First-principles data

| crystal | space group | case | functional | remark | result |
|---|---|---|---|---|---|
| tantalum hemicarbide (Ta2C) | P-3m1 | Cd impurity, chemical-potential range limited by precipitation of the pure elements or by vacancies forming spontaneously, without other compounds as competing phases | PBEsol on r²SCAN geometries | not checked against measurements | equilibrium activation energy for diffusion by the interstitial mechanism, relative to its most stable site (Ta-rich limit) 7.85 eV; equilibrium activation energy for diffusion by the interstitial mechanism, relative to its most stable site (C-rich limit) 8.85 eV |
| amorphous In-Ga-Zn oxide (In:Ga:Zn = 3:2:1) | - | metal with a share of the trapped electrons at an O vacancy (charge 0) | HSE06 ΔSCF on r²SCAN geometries | not checked against measurements; a learned potential made the glass; some sites aren't minima in HSE06; some sites include a lasting rearrangement of the glass | average Ga 2p chemical shift at 19 gallium sites from the mean gallium binding energy in the defect-free film -0.52 eV; ΔE_B(Ga 2p) relative to the Ga average in the defect-free film (minimum of 19 Ga sites) -0.82 eV; shift in Ga 2p core-electron binding energy (ΔCEBE) from the Ga average of the film without defects, maximum of 19 gallium sites -0.03 eV; 1σ width of the Ga 2p core-level shift (CLS) distribution for the 19 sites where that species is Ga 0.22 eV |
| interstitial O near the interface of amorphous HfO2 on amorphous In2O3 | - | 1.1 Å into the amorphous In2O3 from interface 2, bonded to 2 In + 1 O at charge +2, bonded to 1 Hf + 3 In at charge -2, Fermi level at the VBM of amorphous In2O3, against O2 molecules | r²SCAN | one site in one model; includes a wider rearrangement of the stack; the defect moves or rebonds away from this site; not converged with the cell's size; its depth differs with its charge; not checked against measurements | formation energy, charge state +2 -0.82 eV |
| the reaction SiHI2* → SiI2* + H* on Si-terminated Mo3Si(110) precovered with 11.8 Si per nm² | - | 1.35 nm² cell | optB88-vdW//rev-vdW-DF2 | the same calculation in rev-vdW-DF2 missed its lab check on clean surfaces' barriers | E_a from the adsorbed reactant 0.76 eV; ΔE_TS relative to the clean surface (gas-phase reference for both) 0.95 eV |
| amorphous InGaZnO4 containing an H_i defect | - | structure 1, 168 atoms per cell | HSE06 + transition-state theory with r²SCAN prefactors | a learned potential made the glass; the activation energy is too high, to judge by measurements | log10 of the defect diffusion coefficient in cm²/s for charge state +1 at 100 °C -17.7; log10 of the defect diffusion coefficient in cm²/s for charge state +1 at 200 °C -14.1 |
| RuOF4 adsorbed on Ru(0001) precovered with 23.6 B per nm² | - | 1.02 nm² cell | optB88-vdW//rev-vdW-DF2 | the same calculation in rev-vdW-DF2 missed its lab check on clean surfaces; it may split as it lands; the layer has a lower arrangement that the search missed; the search may have missed a lower arrangement of the layer | adsorption energy (negative values indicate binding) -4.88 eV |
| bare Si0.5Ge0.5(100), with buckled dimers (p(2×2)) | - | W atom (in F5W; bonded to 5 F, and to 2 Ge of the surface) of reacted WF6 (split into F5W (on Ge and Si) and F (on Si)), coverage 0.82 per nm² | r²SCAN+rVV10 | one random arrangement of the alloy; other products may be lower | shortest W-F bond distance 1.85 Å; longest W–F bond length 2.23 Å; smallest r(W–Ge) to a substrate atom 2.59 Å; maximum W–Ge bond distance to the substrate 2.91 Å; height h above the top non-H atom of the adsorbate-free slab 1.2 Å |
| dissociation of adsorbed MoO2Br2 into adsorbed MoOBr2 and O on Br-covered, Si-terminated tetragonal MoSi2(112) (6.5 Br nm⁻²) | - | lateral cell area: 1.24 nm² | harmonic transition-state theory on optB88-vdW//rev-vdW-DF2 | the same calculation in rev-vdW-DF2 missed its lab check on clean surfaces' barriers; the layer has a lower arrangement that the search missed; the saddle has no imaginary mode on a rigid slab; the surface itself rearranges; may be too fast, as any rise to the separated fragments isn't counted | base-10 logarithm of the reaction probability per incident gas molecule at 300 °C, if not blocked by the layer 0.0 |